## Cs3KRb2Au3I3 (space group Cm)
PET-MAD-S 1.6 (machine-learned potential) results
arithmetic mean of the Voigt and Reuss shear moduli: 5.34 GPa
polycrystalline Young's modulus (Hill): 13.50 GPa
isotropic Poisson ratio (VRH): 0.265
polycrystalline longitudinal sound velocity: 1.914 km/s
isotropic aggregate VS: 1.082 km/s
Debye temperature from elastic constants: 98.58 K

## STe2Zn3 (space group Cmc21, No. 36)
Stillinger-Weber (force field) results
arithmetic mean of the Voigt and Reuss shear moduli: 31.85 GPa
polycrystalline Young's modulus (Hill): 84.75 GPa
isotropic Poisson ratio (VRH): 0.330
polycrystalline longitudinal sound velocity: 4.885 km/s
isotropic aggregate VS: 2.459 km/s
Debye temperature from elastic constants: 279.3 K

## La2MnCo3Ge4 (space group C222)
PET-OMat-S (machine-learned potential) results
arithmetic mean of the Voigt and Reuss shear moduli: 46.04 GPa
polycrystalline Young's modulus (Hill): 117.2 GPa
highest Γ-point phonon frequency of the simulation cell: 276.6 cm-1
isotropic Poisson ratio (VRH): 0.272
polycrystalline longitudinal sound velocity: 4.410 km/s
isotropic aggregate VS: 2.467 km/s

## Al4BiInSb4 (space group Cm, No. 8)
PET-MAD-S 1.6+D3(BJ) (machine-learned potential) results
arithmetic mean of the Voigt and Reuss shear moduli: 24.56 GPa
polycrystalline Young's modulus (Hill): 63.21 GPa
isotropic Poisson ratio (VRH): 0.286
polycrystalline longitudinal sound velocity: 4.057 km/s
isotropic aggregate VS: 2.219 km/s
Debye temperature from elastic constants: 235.6 K

## BaMg2P2 (space group Fddd, No. 70)
PET-OMAD-S (machine-learned potential) results
arithmetic mean of the Voigt and Reuss shear moduli: 19.24 GPa
polycrystalline Young's modulus (Hill): 51.18 GPa
isotropic Poisson ratio (VRH): 0.330
polycrystalline longitudinal sound velocity: 4.799 km/s
isotropic aggregate VS: 2.416 km/s
Debye temperature from elastic constants: 275.9 K

## Sc2C3N6 (space group C2/m)
PET-MAD-S 1.6 (machine-learned potential) results
arithmetic mean of the Voigt and Reuss shear moduli: 52.20 GPa
polycrystalline Young's modulus (Hill): 136.3 GPa
isotropic Poisson ratio (VRH): 0.305
polycrystalline longitudinal sound velocity: 8.060 km/s
isotropic aggregate VS: 4.267 km/s
Debye temperature from elastic constants: 637.4 K

## Hf2Mn2Al3 (space group P6/mmm)
PET-OMat-S (machine-learned potential) results
remark: not the ground state
arithmetic mean of the Voigt and Reuss shear moduli: 61.74 GPa
polycrystalline Young's modulus (Hill): 151.8 GPa
stiffness matrix element C11: 174.3 GPa
stiffness matrix element C12: 80.39 GPa
stiffness matrix element C13: 36.95 GPa
stiffness matrix element C33: 186.2 GPa

## F6NiW (space group R-3, No. 148)
PET-OMat-S (machine-learned potential) results
arithmetic mean of the Voigt and Reuss shear moduli: 20.30 GPa
polycrystalline Young's modulus (Hill): 47.40 GPa
stiffness matrix element C11: 43.96 GPa
stiffness matrix element C12: -2.85 GPa
stiffness matrix element C13: 23.61 GPa
stiffness matrix element C33: 67.95 GPa

## Ca2HgO3 (space group R-3m, No. 166)
MACE-MPA-0 (machine-learned potential) results
arithmetic mean of the Voigt and Reuss shear moduli: 23.30 GPa
polycrystalline Young's modulus (Hill): 63.77 GPa
stiffness matrix element C11: 120.8 GPa
stiffness matrix element C12: 43.96 GPa
stiffness matrix element C13: 48.37 GPa
stiffness matrix element C33: 237.0 GPa

## Ag2PbCdCl6 (space group R3)
DFT (PBEsol) results
arithmetic mean of the Voigt and Reuss shear moduli: 7.25 GPa
polycrystalline Young's modulus (Hill): 20.60 GPa
stiffness matrix element C11: 55.37 GPa
stiffness matrix element C12: 39.95 GPa
stiffness matrix element C13: 38.05 GPa
stiffness matrix element C33: 49.29 GPa

## FrBe2BO3F2 (space group R32)
PET-MAD-S 1.6+D3(BJ) (machine-learned potential) results
arithmetic mean of the Voigt and Reuss shear moduli: 35.51 GPa
polycrystalline Young's modulus (Hill): 90.38 GPa
stiffness matrix element C11: 192.7 GPa
stiffness matrix element C12: 60.03 GPa
stiffness matrix element C13: 34.52 GPa
stiffness matrix element C33: 59.92 GPa

## AlBaO6SrTa (space group F-43m, No. 216)
PET-OMAD-S (machine-learned potential) results
arithmetic mean of the Voigt and Reuss shear moduli: 104.0 GPa
polycrystalline Young's modulus (Hill): 259.6 GPa
highest Γ-point phonon frequency of the simulation cell: 806.4 cm-1
isotropic Poisson ratio (VRH): 0.249
polycrystalline longitudinal sound velocity: 6.560 km/s
isotropic aggregate VS: 3.794 km/s

## In5B2PSb6 (space group R3m)
PET-OMat-S (machine-learned potential) results
arithmetic mean of the Voigt and Reuss shear moduli: 19.29 GPa
polycrystalline Young's modulus (Hill): 50.71 GPa
stiffness matrix element C11: 67.12 GPa
stiffness matrix element C12: 28.89 GPa
stiffness matrix element C13: 31.69 GPa
stiffness matrix element C33: 97.64 GPa

## Pb4SnTe5 (space group I4/mmm, No. 139)
GFN1-xTB (tight binding) results
arithmetic mean of the Voigt and Reuss shear moduli: 50.27 GPa
polycrystalline Young's modulus (Hill): 128.6 GPa
stiffness matrix element C11: 169.6 GPa
stiffness matrix element C12: 140.3 GPa
stiffness matrix element C13: -17.41 GPa
stiffness matrix element C33: 324.4 GPa

## AlGa2InP3Sb (space group Pm, No. 6)
GFN1-xTB (tight binding) results
arithmetic mean of the Voigt and Reuss shear moduli: 29.71 GPa
polycrystalline Young's modulus (Hill): 77.97 GPa
highest Γ-point phonon frequency of the simulation cell: 394.1 cm-1
isotropic Poisson ratio (VRH): 0.312
calculated Vickers hardness (empirical relation): 4.486 GPa
polycrystalline longitudinal sound velocity: 5.020 km/s

## half-Heusler IrSbTi (space group F-43m, No. 216)
PET-OMAD-S (machine-learned potential) results
arithmetic mean of the Voigt and Reuss shear moduli: 45.05 GPa
polycrystalline Young's modulus (Hill): 124.6 GPa
stiffness matrix element C11: 228.4 GPa
stiffness matrix element C12: 152.6 GPa
stiffness matrix element C44: 50.55 GPa
isotropic Poisson ratio (VRH): 0.383

## O6Sc2SrZr (space group P-3m1, No. 164)
PET-OMAD-S (machine-learned potential) results
arithmetic mean of the Voigt and Reuss shear moduli: 52.31 GPa
polycrystalline Young's modulus (Hill): 140.1 GPa
stiffness matrix element C11: 204.5 GPa
stiffness matrix element C12: 103.3 GPa
stiffness matrix element C13: 111.3 GPa
stiffness matrix element C33: 248.6 GPa

## GeTiV (space group I4/mmm, No. 139)
MACE-MPA-0 (machine-learned potential) results
arithmetic mean of the Voigt and Reuss shear moduli: 76.82 GPa
polycrystalline Young's modulus (Hill): 197.1 GPa
stiffness matrix element C11: 212.1 GPa
stiffness matrix element C12: 150.5 GPa
stiffness matrix element C13: 86.35 GPa
stiffness matrix element C33: 290.1 GPa

## ZrSn2S5Se (space group Cm)
rVV10 results
arithmetic mean of the Voigt and Reuss shear moduli: 18.08 GPa
polycrystalline Young's modulus (Hill): 46.12 GPa
isotropic Poisson ratio (VRH): 0.276

## BaSe4TiZn (space group P4/nbm, No. 125)
SevenNet-0 (machine-learned potential) results
arithmetic mean of the Voigt and Reuss shear moduli: 9.77 GPa
polycrystalline Young's modulus (Hill): 25.38 GPa
stiffness matrix element C11: 33.61 GPa
stiffness matrix element C12: 13.91 GPa
stiffness matrix element C13: 12.17 GPa
stiffness matrix element C33: 46.54 GPa

## Cs4HITe (space group I4mm, No. 107)
DFT (PBEsol) results
arithmetic mean of the Voigt and Reuss shear moduli: 5.12 GPa
polycrystalline Young's modulus (Hill): 13.29 GPa
stiffness matrix element C11: 18.43 GPa
stiffness matrix element C12: 3.82 GPa
stiffness matrix element C13: 8.88 GPa
stiffness matrix element C33: 20.13 GPa

## Ca2GeO6Si (space group Fm-3m, No. 225)
rigid-ion Morse (force field) results
arithmetic mean of the Voigt and Reuss shear moduli: 114.9 GPa
polycrystalline Young's modulus (Hill): 294.5 GPa
stiffness matrix element C11: 305.3 GPa
stiffness matrix element C12: 183.9 GPa
stiffness matrix element C44: 176.0 GPa
isotropic Poisson ratio (VRH): 0.281

## Ir10TaW (space group C2/m, No. 12)
SevenNet-0 (machine-learned potential) results
arithmetic mean of the Voigt and Reuss shear moduli: 79.23 GPa
polycrystalline Young's modulus (Hill): 219.9 GPa
isotropic Poisson ratio (VRH): 0.388
polycrystalline longitudinal sound velocity: 4.516 km/s
isotropic aggregate VS: 1.933 km/s
Debye temperature from elastic constants: 264.2 K

## HfK2O6Te (space group Fm-3m, No. 225)
DFT (PBEsol) results
arithmetic mean of the Voigt and Reuss shear moduli: 114.6 GPa
polycrystalline Young's modulus (Hill): 279.7 GPa
stiffness matrix element C11: 374.7 GPa
stiffness matrix element C12: 62.64 GPa
stiffness matrix element C44: 93.05 GPa

## As2AuLi (space group C2/m, No. 12)
DFT (PBEsol) results
arithmetic mean of the Voigt and Reuss shear moduli: 19.64 GPa
polycrystalline Young's modulus (Hill): 49.33 GPa
isotropic Poisson ratio (VRH): 0.256
polycrystalline longitudinal sound velocity: 2.867 km/s
isotropic aggregate VS: 1.643 km/s
Debye temperature from elastic constants: 199.6 K

## MgO6Ra2Se (space group Fm-3m, No. 225)
DFT (PBEsol) results
arithmetic mean of the Voigt and Reuss shear moduli: 63.00 GPa
polycrystalline Young's modulus (Hill): 161.1 GPa
stiffness matrix element C11: 165.0 GPa
stiffness matrix element C12: 99.45 GPa
stiffness matrix element C44: 97.41 GPa

## Ba6S2SeTe3 (space group C2, No. 5)
PET-MAD-S 1.6 (machine-learned potential) results
arithmetic mean of the Voigt and Reuss shear moduli: 22.09 GPa
polycrystalline Young's modulus (Hill): 54.97 GPa
isotropic Poisson ratio (VRH): 0.244
polycrystalline longitudinal sound velocity: 3.675 km/s
isotropic aggregate VS: 2.139 km/s
Debye temperature from elastic constants: 208.9 K

## HgMg4Se2Te3 (space group R3m, No. 160)
SevenNet-0 (machine-learned potential) results
arithmetic mean of the Voigt and Reuss shear moduli: 13.58 GPa
polycrystalline Young's modulus (Hill): 36.55 GPa
stiffness matrix element C11: 59.75 GPa
stiffness matrix element C12: 29.88 GPa
stiffness matrix element C13: 27.36 GPa
stiffness matrix element C33: 67.37 GPa

## GaGeScZn (space group Pmmm, No. 47)
MACE-MPA-0 (machine-learned potential) results
arithmetic mean of the Voigt and Reuss shear moduli: 43.49 GPa
polycrystalline Young's modulus (Hill): 110.9 GPa
isotropic Poisson ratio (VRH): 0.276
polycrystalline longitudinal sound velocity: 4.778 km/s
isotropic aggregate VS: 2.660 km/s
Debye temperature from elastic constants: 342.5 K

## RuZn2Ga (space group P63/mmc)
PET-OMat-S (machine-learned potential) results
arithmetic mean of the Voigt and Reuss shear moduli: 33.12 GPa
polycrystalline Young's modulus (Hill): 90.24 GPa
stiffness matrix element C11: 181.3 GPa
stiffness matrix element C12: 117.0 GPa
stiffness matrix element C13: 72.76 GPa
stiffness matrix element C33: 130.1 GPa

## Mo2NiSi2 (space group P4/mbm, No. 127)
PET-OMat-S (machine-learned potential) results
arithmetic mean of the Voigt and Reuss shear moduli: 95.83 GPa
polycrystalline Young's modulus (Hill): 250.2 GPa
stiffness matrix element C11: 293.8 GPa
stiffness matrix element C12: 160.0 GPa
stiffness matrix element C13: 170.0 GPa
stiffness matrix element C33: 348.0 GPa

## ordered GaTe0.5S0.5 (space group C2/m, No. 12)
PET-OMat-S+D3(BJ) (machine-learned potential) results
arithmetic mean of the Voigt and Reuss shear moduli: 15.34 GPa
polycrystalline Young's modulus (Hill): 38.94 GPa
highest Γ-point phonon frequency of the simulation cell: 322.5 cm-1
isotropic Poisson ratio (VRH): 0.269